Computed values

r2SCAN on r2SCAN+rVV10 geometries predicts that intact adsorbed EtSH on bare β-Ga₂O₃ (010) surface (areal coverage of 0.73 per square nanometer) (remark: the surface is metastable, as it has a lower form; at best metastable, as a reacted form is lower) has a ΔE_vac (adsorbate-covered minus adsorbate-free surface) of -0.80 eV.
HSE06 on r2SCAN+rVV10 geometries gives a bilayer of GaSe-type GaInS2 (S-In-Ga-S from the bottom) on ZrS2 in AbC AccA stacking (sites lettered from the bottom, anions in capitals, strained to a common lattice) (remark: not checked against measurements) a highest valence-band energy minus the top-side vacuum energy, at 0.21 of the way from the Γ point to the K point of -6.562 eV, a layer-resolved VBM weight (layer 1, numbered bottom to top) of 24 %, a layer-resolved VBM weight (layer 2, numbered bottom to top) of 76 %, a CBM at M vs. vacuum (top surface) of -4.660 eV, a CBM weight on layer 1 from the bottom of 99 % and a CBM weight on layer 2 from the bottom of 1 %.